Calculated properties

compound & symmetry & system & functional & result \\
\hline
Sn3Se2S4 & P-3m1 & temperature: 300 & r2SCAN+rVV10 & lattice thermal conductivity in its best direction at 300 K by the Boltzmann equation in r2SCAN 12.10 W/(m K); mean lattice thermal conductivity with one isotope of each element at 300 K by the Boltzmann equation in r2SCAN 8.40 W/(m K); share of the heat-carrying phonons' scattering that is by four-phonon collisions at 300 K by the Boltzmann equation in r2SCAN 5 %; free path beyond which half of the heat is carried at 300 K by the Boltzmann equation in r2SCAN 43.7 nm \\
KLa2PaO6 & #194 & temperature: 300 & r2SCAN & lattice thermal conductivity in its best direction at 300 K by the Boltzmann equation in r2SCAN 5.33 W/(m K); lattice thermal conductivity in r2SCAN at 300 K in the worst direction 1.59 W/(m K); ratio of the lattice thermal conductivity in r2SCAN at 300 K in the best direction to that in the worst 3.4; mean lattice thermal conductivity with one isotope of each element at 300 K by the Boltzmann equation in r2SCAN 4.10 W/(m K); mean width of the phonons, as a share of their frequency, in r2SCAN at 300 K 2.7 %; share of the lattice thermal conductivity that is tunnelling between modes at 300 K by the Boltzmann equation in r2SCAN 10 % \\
PtGeO4 & #43 & temperature: 300, grain: 20 & r2SCAN & lattice thermal conductivity in its best direction at 300 K by the Boltzmann equation in r2SCAN 31.64 W/(m K); mean lattice thermal conductivity with one isotope of each element at 300 K by the Boltzmann equation in r2SCAN 23.74 W/(m K); share of the heat-carrying phonons' scattering that is by four-phonon collisions at 300 K by the Boltzmann equation in r2SCAN 10 %; free path beyond which half of the heat is carried at 300 K by the Boltzmann equation in r2SCAN 50.1 nm \\
Ce2N2S & #164 & temperature: 300 & r2SCAN & lattice thermal conductivity in its best direction at 300 K by the Boltzmann equation in r2SCAN 16.49 W/(m K); lattice thermal conductivity in its worst direction at 300 K by the Boltzmann equation in r2SCAN 10.46 W/(m K); ratio of the best direction's lattice thermal conductivity to the worst's at 300 K by the Boltzmann equation in r2SCAN 1.58; mean lattice thermal conductivity with one isotope of each element at 300 K by the Boltzmann equation in r2SCAN 14.53 W/(m K); mean width of the phonons, as a share of their frequency, at 300 K by the Boltzmann equation in r2SCAN 1.3 %; share of the lattice thermal conductivity that is tunnelling between modes at 300 K by the Boltzmann equation in r2SCAN 1 % \\
GaRhO3 & P63/mmc & temperature: 300, grain: 20 & r2SCAN & lattice thermal conductivity in its best direction at 300 K by the Boltzmann equation in r2SCAN 81.45 W/(m K); lattice thermal conductivity in its worst direction at 300 K by the Boltzmann equation in r2SCAN 32.43 W/(m K); ratio of the best direction's lattice thermal conductivity to the worst's at 300 K by the Boltzmann equation in r2SCAN 2.51; mean lattice thermal conductivity with one isotope of each element at 300 K by the Boltzmann equation in r2SCAN 66.66 W/(m K); mean width of the phonons, as a share of their frequency, at 300 K by the Boltzmann equation in r2SCAN 0.5 %; share of the lattice thermal conductivity that is tunnelling between modes at 300 K by the Boltzmann equation in r2SCAN 0.0 % \\
LuAlCO & #186 & temperature: 300 & r2SCAN & lattice thermal conductivity in its best direction at 300 K by the Boltzmann equation in r2SCAN 23.19 W/(m K); lattice thermal conductivity in its worst direction at 300 K by the Boltzmann equation in r2SCAN 18.91 W/(m K); ratio of the best direction's lattice thermal conductivity to the worst's at 300 K by the Boltzmann equation in r2SCAN 1.23; mean lattice thermal conductivity with one isotope of each element at 300 K by the Boltzmann equation in r2SCAN 21.79 W/(m K); mean width of the phonons, as a share of their frequency, at 300 K by the Boltzmann equation in r2SCAN 1.1 %; share of the lattice thermal conductivity that is tunnelling between modes at 300 K by the Boltzmann equation in r2SCAN 0.0 % \\
RbAgO & #139 & temperature: 300 & r2SCAN & lattice thermal conductivity in its best direction at 300 K by the Boltzmann equation in r2SCAN 1.94 W/(m K); lattice thermal conductivity in its worst direction at 300 K by the Boltzmann equation in r2SCAN 1.85 W/(m K); ratio of the best direction's lattice thermal conductivity to the worst's at 300 K by the Boltzmann equation in r2SCAN 1.05; mean lattice thermal conductivity with one isotope of each element at 300 K by the Boltzmann equation in r2SCAN 1.89 W/(m K); mean width of the phonons, as a share of their frequency, in r2SCAN at 300 K 2.9 %; share of the lattice thermal conductivity that is tunnelling between modes in r2SCAN at 300 K 8 % \\
TbAgTe2 & #113 & temperature: 300 & r2SCAN & lattice thermal conductivity in its best direction at 300 K by the Boltzmann equation in r2SCAN 1.00 W/(m K); mean lattice thermal conductivity with one isotope of each element at 300 K by the Boltzmann equation in r2SCAN 0.99 W/(m K); share of the heat-carrying phonons' scattering that is by four-phonon collisions at 300 K by the Boltzmann equation in r2SCAN 12 %; free path beyond which half of the heat is carried at 300 K by the Boltzmann equation in r2SCAN 25.3 nm \\